Computed values

## hydroxylated α-Al2O3(0001), with 15.3 bridging OH per nm², reaction O-H* + ZnMe2 → O-ZnMe* + CH4 (first ligand exchange), 1.37 nm² cell
HSE06-D3(BJ)//r²SCAN+rVV10 results
remark: not checked against measurements
E$_{ads}$ before reaction (negative = bound): -0.80 eV
ΔE from infinitely separated reactants to infinitely separated products: -1.42 eV
relative energy of the adsorbed product state before desorption (separated reactants = 0): -1.61 eV
energy change on desorption of the product molecule (adsorbed → gas): 0.18 eV

## α-cristobalite SiO$_{2}$(101) surface with 4.9 single silanol groups per nm², band of the bend of OH bonded to Ge (the lower in wavenumber of 2 such; one mode per cell) at the reacting site after the step Ge-O-H* + HfCl4 → Ge-O-HfCl3* + HCl (earlier: GeCl4 binds at O-H and loses Cl as HCl, then H2O replaces the grafted group's Cl with OH, releasing HCl (three times)), 1.6 nm² cell
PBEsol results
remark: not checked against measurements; the product may have lower forms; rough, from few k-points
IR band intensity per simulation cell (sum over both field directions parallel to the surface): 27 km/mol